Simulation summary

An In atom (with a share of the trapped electrons; neighbours O at 2.17, 2.24, 2.26, 2.26 and 2.49 Å; nearest metal In at 2.95 Å; 4.81 Å from the defect) at an O vacancy holding one H (charge -1; as H on metal; the missing O was bonded to 2 In and 1 Ga; nearest metals Ga at 1.6 Å, In at 2.1 Å, In at 2.7 Å, Ga at 3.5 Å and Ga at 3.6 Å) in a-InGaZnO4 (cooling rate 270 K/ps) was studied in DFT-r2SCAN (remark: a learned potential made the glass; it may ionize in a larger cell; metals trap two of the electrons, and in HSE06 such forms are almost never as stable as charge +1), where its excess s-electron population in the atomic sphere over that of the same atom in the absence of the defect equals 0.07.